Computed values

| compound | symmetry | case | functional | remark | energy per atom referenced to the P3m1-ordered phase with 20% unlike pairs [meV/atom] |
|---|---|---|---|---|---|
| In2GaAlN4 | P3m1 | P3m1 order with 10% unlike pairs | GGA-PBE | doubtful: it includes the strain energy of another functional's geometry | 0.401 |